Simulation summary

r2SCAN+rVV10 run on HfBr4/hydroxylated α-Al2O3(0001), bridging OH density 15.3 nm⁻², intact molecule, surface coverage 0.73 nm^-2 finished: E_def,surf = 1.88 eV, deformation energy of the adsorbate = 3.64 eV, interaction energy between the deformed adsorbate and the deformed surface = -8.25 eV, non-local dispersion part of the adsorption energy = -0.69 eV, adsorption-induced change in zero-point energy = 0.02 eV, top harmonic vibrational wavenumber of the adsorbate = 204 cm⁻¹
r2SCAN+rVV10 run on SiH3(NMe2) adsorbed on amorphous HfO2 with 6.7 F per nm², intact molecule, surface coverage 0.84 nm^-2 (remark: one small patch, and a learned potential made the glass; the surface is metastable, as it has a lower form) finished: E_def,surf = 0.29 eV, deformation energy of the adsorbate = 0.24 eV, interaction energy between the deformed adsorbate and the deformed surface = -1.88 eV, non-local dispersion part of the adsorption energy = -0.47 eV
r2SCAN+rVV10 run on pyridine adsorbed on dried amorphous SiO2, with strained, exposed Si and 1.4 free OH per nm², intact molecule, surface coverage 0.69 nm^-2 (remark: one small patch, and a learned potential made the glass; the surface is metastable, as it has a lower form) finished: E_def,surf = 1.09 eV, deformation energy of the adsorbate = 0.05 eV, interaction energy between the deformed adsorbate and the deformed surface = -2.99 eV, non-local dispersion part of the adsorption energy = -0.26 eV
r2SCAN+rVV10 run on EtSH adsorbed on Si(100)-(2×1), with one H on each dimer atom, intact molecule, surface coverage 0.85 nm^-2 finished: E_def,surf = 0.01 eV, deformation energy of the adsorbate = 0.00 eV, interaction energy between the deformed adsorbate and the deformed surface = -0.29 eV, non-local dispersion part of the adsorption energy = -0.20 eV